First-principles data

complex of added H and an O dangling bond (two Al nearest neighbors) in the vicinity of the a-Al2O3/single-layer WSe2 interface, 1.5 Å into the amorphous Al2O3 from interface 1 by HSE06+D3(BJ) (remark: one site in one model; a lower structure may be missing; not checked against measurements) → binding energy (positive if bound) relative to interstitial H 4.8 Å into the amorphous Al2O3 (Fermi level at the VBM of monolayer WSe2) 0.64 eV, binding energy (positive if bound) relative to interstitial H 4.8 Å into the amorphous Al2O3 (Fermi level at mid-gap of monolayer WSe2) 0.64 eV, binding energy (positive if bound) relative to interstitial H 4.8 Å into the amorphous Al2O3 (Fermi level at the CBM of monolayer WSe2) 0.25 eV